Calculated properties

compound & space group & case & method & remark & result \\
\hline
inward diffusion of S at the Si-terminated PtSi(011) surface & - & axes b < a < c, 1.3 S atoms/nm², from its most stable site up to 2.37 Å deep to that 2.37 to 4.73 Å deep & BEEF-vdW on rescaled rev-vdW-DF2 geometries & not checked against measurements; a host atom moved far off its site; metastable, as a structure with a displaced host atom lies lower; the saddle leads to a state with a displaced host atom; not the effective barrier, as the route passes a lower minimum that would trap the atom & transition-state energy relative to the initial state, excluding zero-point energy 0.92 eV \\
bare, unpassivated NiSi(010) (space group No. 62, Pnma setting, b shortest) & - & C atom (bonded to 3 H and N; one of 8 alike) of intact adsorbed Zr(NMe2)4, adsorbed at a surface density of 0.44 × 10¹⁴ per cm² & RPBE ΔSCF on r2SCAN+rVV10 geometries & its lab check passed, but had no case like this; the thin slab distorts; the surface is metastable, as it has a lower form; partly dissociated, with a bond stretched by over 18%; a charge-transfer final state, so the main line may lie higher & C 1s core-level binding energy (CLBE, Fermi-level reference, aligned to one measured peak) 285.94 eV \\
bare Ir(111) & - & band of the bend of CH bonded to two C and Ru (the 5th highest in wavenumber of 5 such; 3 modes per cell) at the reacting site after the step Ru(EtCp)2 → C14H17Ru* + H* (Ru(EtCp)2 dissociates at a C-H bond of an ethyl's CH3), 1.0 nm² cell & rev-vdW-DF2 & not checked against measurements; the product may have lower forms & integrated IR absorption intensity per cell, polarised along the surface normal 11 km/mol \\
Sn-O bond cleavage of the Sn(CH$_3$)$_2$(OH)-OSn(OH)$_2$CH$_3$ cluster for a tin-oxo resist, by HF$_2$⁻ anion in aqueous solution & - & pathway with the entering group first bound to the metal, at 1 M etchant with 3 more explicit waters & ωB97M-V/C-PCM//B3LYP-D4 & this method missed its lab check; no saddle was found, so a constrained structure stands in for it; includes the metal's uptake of water; the metal may hold too few waters; forms with a further bridge, which can be much lower, were left out & ΔG‡(TS2) with respect to the separated reactants for Sn–F bond formation at 25 °C -2.3 kJ mol⁻¹; Gibbs free energy of the fourth transition state (Sn-O bond cleavage) relative to the separated reactants at 25 °C -14.0 kJ mol⁻¹ \\
GaN:Gd (33.3 cat%), layered hexagonal structure with the layers fixed flat & - & ε$_{xx}$ = ε$_{yy}$ = -2% referred to the wurtzite phase's (0001) plane, one SQS realization, Ga$_{32}$Gd$_{16}$N$_{48}$ & PBEsol & not checked against measurements & cell parameter a 3.337 Å; c 5.803 Å \\
diamond cubic silicon & Fd$\bar{3}$m & complex of a substitutional S impurity and a substitutional S impurity, charge +1, spin 1/2, about D3d symmetry, nucleus: Si with 4 Si at 2.35 to 2.36 Å, 3.86 Å from the atom with the most spin, mean of 6 alike & HSE06 & probably depends on the cell's size; sensitive to the k-mesh; the isotropic part lacks core polarization & ²⁹Si isotropic hyperfine coupling constant -13.8 MHz; ²⁹Si anisotropic HFCC A$_{aniso}$ (A∥ = A$_{iso}$ + 2A_aniso) -0.42 MHz \\
Ni on W's site beside an adatom of H in free-standing monolayer 2H-WSe2 & - & - & dielectric-dependent range-separated hybrid r2SCAN & such values missed their lab check & (−/2−) charge transition level above the VBM 2.61 eV; (−/2−) charge transition level below the CBM -0.03 eV; (-1/-2) transition level referenced to vacuum -3.16 eV \\
β-silicon nitride & P6$_3$/m & complex of a Mg substitutional on Si and a C substitutional on Si, charge -1, spin 1/2, about C1 symmetry, nucleus: N with 2 Si at 1.70 Å, with the most spin & r2SCAN on HSE06 geometries & in a test radical the isotropic part was over 25% off the all-electron value & ¹⁴N Fermi contact hyperfine constant 45.7 MHz; axial part b of the ¹⁴N hyperfine interaction (A∥ = a$_{iso}$ + 2b) 31.3 MHz \\
InAl7N8 & Cm & Pb on Al's site, an ordered alloy, on the 2a site with 4 N neighbours at a mean 1.91 Å & DD-RSH-CAM & a charge may not be stable; this method missed its lab check on levels & PL band width W(300 K) for hole capture by the 0 state 0.63 eV \\
sinoite (disilicon dinitride oxide) & - & complex of a B substitutional on Si and an Al substitutional on Si, charge 0, spin 1, about C1 symmetry, nucleus: Si with 1 O at 1.62 Å and 3 N at 1.66 to 1.82 Å, 3.23 Å from the atom with the most spin & DD-PBE0 on HSE06 geometries & - & Voronoi spin population of the atom -0.007 electrons \\
amorphous In-Ga-Zn oxide (In:Ga:Zn = 2:3:1) & - & O atom (bonded to 2 In and 2 Zn; 3.50 Å from the defect) at an O vacancy with one H 3.4 Å away (charge -1; as H on metal; the missing O was bonded to 2 In, 1 Ga and 1 Zn; the metals nearest to the vacant site are In at 1.5 Å, In at 1.8 Å, In at 2.6 Å, In at 2.8 Å and Ga at 3.4 Å) & r2SCAN & such values missed their lab check; a learned potential made the glass; metals trap two of the electrons, and in HSE06 such forms are almost never as stable as charge +1; the sign means little, as η is near 1 & ¹⁷O quadrupole coupling C_Q (eQV_zz/h) 1.36 MHz; quadrupolar asymmetry 0.90 \\
pristine Rh(111) & - & band of the skeletal bend at Mo bonded to five F and three Rh (mixed with the skeletal bend at Rh bonded to F and 9 Rh; skeletal bend at Rh bonded to F, Mo and 9 Rh; the lower in wavenumber of 2 such; one mode per cell) at the reacting site after the step MoF6 → MoF5* + F*, cell area 1.0 nm² & r2SCAN+rVV10 & the product may have lower forms & fraction of the band's vibrational character from the assigned motion 56 % \\
ZB indium phosphide & - & complex of a C substitutional on P and a C substitutional on P, charge +2, Cs symmetry, local vibrational mode: the 2nd highest of 5, in a phonon gap & r2SCAN & - & mode kinetic energy fraction on one of the two defect C atoms 0.58; mode kinetic energy fraction on the second of the defect's two C atoms 0.12; fractional contribution to the kinetic energy of the mode from one indium atom located 2.33 Å from the defect carbon 0.04; angle between ⟨100⟩ and the displacement of one of the two C atoms in the defect 0 ° \\
bare amorphous Al2O3 & - & N atom (bonded to H and 2 C, and to Al of the surface) of intact adsorbed HNMe2, coverage 0.90 per nm² & r2SCAN ΔSCF on r2SCAN+rVV10 geometries & one small patch, and a learned potential made the glass & N 1s core ionization energy (relative to the vacuum level of the surface with no adsorbate, calibrated using one experimental peak) 406.83 eV \\
zinc blende cadmium telluride & - & As substitutional on Te, total magnetic moment 1 μB for q = 0 and 0 μB for q = -1 & HISS & one charge is never the lowest (negative U); from an extrapolated curve; such values missed their lab check & energy released on relaxing charge state 0 from the equilibrium geometry of charge state -1 to its own 0.29 eV; mean number of phonons emitted (Huang–Rhys factor) on relaxing in charge state 0 from the charge -1 geometry 32 \\
single W adatom on the Ta(110) surface alloy with 25 at.% Ag in the outermost layer & - & - & r2SCAN+rVV10 & this method missed its lab check on metal adatoms; the added element's arrangement is assumed & ΔE$_{ads}$ from the free atom (negative = exothermic) -5.795 eV \\
monoclinic ZrO2 & P21/c & Cu on Zr's site, net spin 0 μB at charge -1 and 1 μB at charge -2 & HSE06 & the spin is unsure; the host also self-traps holes; such energies were too low in their lab check & E$_{em}$ for hole capture at q = -2 (vertical, if radiative) 0.32 eV; Franck-Condon photoionization energy for hole release from charge -1 2.56 eV \\
a-In–Ga–Zn–O with cation ratio In:Ga:Zn = 2:1:2 & - & O vacancy holding one H (charge 0; as H on metal; the missing O was bonded to 2 Ga and 1 Zn; nearest metals Ga at 1.7 Å, Zn at 1.9 Å, Ga at 2.3 Å, Zn at 3.0 Å and In at 3.4 Å) & HSE06 & not checked against measurements; a learned potential made the glass; it may ionize in a larger cell & relative energy referenced to the average of the two adjacent charge states (if positive, not stable at any Fermi level) 1.00 eV \\
CH3CCH adsorbed on Al/Cu-terminated η2-CuAl(001) (axes b < c < a) & - & - & detailed balance with unit sticking on RPBE//rev-vdW-DF2 & the same calculation in rev-vdW-DF2 missed its lab check on binding energies & log10 of the thermal desorption rate constant k$_{des}$ in s⁻¹ at 200 °C 3.3; log10 of the thermal desorption rate constant k$_{des}$ in s⁻¹ at 300 °C 5.7; log10 of the thermal desorption rate constant k$_{des}$ in s⁻¹ at 400 °C 7.3 \\
molybdenum disilicide (MoSi$_2$) & I4/mmm & Fe dissolved, Δμ$_i$ ≤ 0 and vacancy E$_f$ ≥ 0 as the only bounds on the rich limits, no limits from other compounds & r2SCAN & this method missed its lab check; may not be converged with the cell's size; this route is in doubt & equilibrium activation energy for diffusion by the Mo vacancy mechanism, relative to its most stable site (Mo-rich limit) 10.81 eV; Q (V_Mo mechanism, equilibrium, Si-rich, from the most stable site) 8.81 eV \\
gallium zinc oxide (amorphous, 5 Ga per 1 Zn) & - & O atom (bonded to 3 Ga at 1.81 to 2.16 Å), melt-quench model no. 4, without defects & r2SCAN & such values missed their lab check; a learned potential made the glass & ¹⁷O quadrupole coupling C_Q (eQV_zz/h) 5.87 MHz; quadrupolar asymmetry 0.37 \\
the reaction Ti(N(CH3)2)3(Cp)* → Ti(cyclo[CCHCHCHCH])(N(CH3)2)3* + H* on Si/Ti-terminated C54-TiSi2(131) (axes a < b < c) & - & - & r2SCAN+rVV10//rev-vdW-DF2 & this method puts whole depositions too far uphill; an adsorbate's ring lies on the surface, and has nearly left its metal & ΔE of reaction with adsorbates at infinite separation -0.72 eV \\
Ti-N scission by HF at an oxidized Ti nitride surface (aqueous, cluster model TiF$_3$-NH$_2$) & - & pathway with the entering group first bound to the metal, at 1 M etchant with 3 more explicit waters & ωB97M-V/C-PCM//B3LYP-D4 & this method missed its lab check; the change with temperature is unreliable; the metal has fewer neighbors than in many solids, so may react far more easily than its film; the metal may hold too few waters; ωB97M-V's barriers on metals are below measured ones & common logarithm of the transition-state theory (TST) rate per bond per second in 1 molar etchant at 80 °C 3.3 \\
As$_2$Se$_3$ in the amorphous state & - & reaction Se-Se + HCl → Se-Cl + H-Se of one molecule with one Se-Se bond, lowest value found among bonds of this type & r2SCAN on r2SCAN+rVV10 geometries & the same calculation in r2SCAN+rVV10 missed its lab check on reaction energies; a learned potential made the glass; includes a settling of the glass itself & ΔE$_{rxn}$ (vs. free molecule + empty glass, negative = favourable) 0.52 eV \\